DFT results

Q: What does r2SCAN+rVV10 give for a Cl atom (bonded to 3 Ni of the surface) of the adsorbed product of the step MoO2Cl2 → MoO2Cl* + Cl* on bare Ni(111) slab (coverage = 1.20/nm2) (remark: the product may have lower forms)?
A: The shortest bond length Cl-Ni (to the surface) is 2.29 Å, the longest bond length Cl-Ni (to the surface) is 2.30 Å and the height above the adsorbate-free surface's top heavy atom is 1.8 Å.